First-principles data

A neutral Te$_\text{Zn}$ center (site 2 of 3) in Zn$_3$Cd$_4$S$_5$Te$_2$ (R3m) (calculated in a cell of 42 atoms) was studied in vdW-DF2, where its calculated gap between filled and empty levels equals 0.000 eV.
A 2D sheet of OsO$_2$Cl$_2$ (I4/mmm) (2-layer-thick film) was studied in r2SCAN+D3(BJ), where its calculated band gap equals 0.00 eV.
Within DFT (r2SCAN), a Pb$_\text{Ge}$ center in CuSc$_3$Mg$_3$Ge$_2$ (P31m) (site fraction 1/6) is found to have a substitution energy of 1.03 eV.
A neutral Ni$_\text{Co}$ center (next to 5 Si and 3 Ti) in NiCo$_2$TiSi$_5$ (P3m1) (36-atom supercell, elemental reference states) was studied in r2SCAN-L (remark: doubtful: it includes the strain energy of another functional's geometry), where its formation energy equals 0.02 eV.
Within DFT-PBEsol, ZnCdTe$_2$ (I$\bar{4}$2d) is found to have a volume of 30.9 Å³/atom.
Within hybrid DFT (HSE06), a Si$_\text{Al}$ center in AlTi$_7$ (Fm$\bar{3}$m) (site fraction 1/4) is found to have a density of states within about 0.4 eV of the Fermi level of 0.989 states/eV per atom.
Within HISS, the (110) surface of Al2NP (Pmc21) (15.1 Å film) (remark: doubtful: it includes the strain energy of another functional's geometry) is found to have a surface energy of 0.94 J/m2.
Within DFT-PBEsol, Ga$_2$Rh$_3$V (P4/mmm) is found to have a lowest optical phonon at the zone centre (negative if imaginary) of 92.29 cm⁻¹.